First-principles data

Within r2SCAN+U, LaNi₂NO₅ (P1̄) is found to have a formation energy of -1.68 eV per atom.
W₉Si₅ (I4/mcm) was studied in r²SCAN, where its net magnetic moment equals 0.00 μB per atom.
Within r²SCAN, BeAlBO₄ (Pnma) is found to have a calculated least direct gap of 7.02 eV.
Within r2SCAN+D4, Sb₂Po₂Se (Pnma) is found to have a density of 7.15 g/cm³ and an energy above competing phases of 59 meV/atom.